DFT results

| compound | case | method | remark | isotropic hyperfine coupling constant of ¹⁷⁷Hf [MHz] | ¹⁷⁷Hf anisotropic hyperfine parameter b (A∥ = a + 2b) [MHz] |
|---|---|---|---|---|---|
| monoclinic hafnium oxide | Ca_{Hf}-Ti_{Hf} complex, charge -1, spin 1/2, about C1 symmetry, nucleus: Hf with 7 O at 2.02 to 2.28 Å, 2.15 Å from the atom with the most spin | r2SCAN on HSE06 geometries | this charge is never the stable one; the isotropic part lacks core polarization | -11.1 | 0.92 |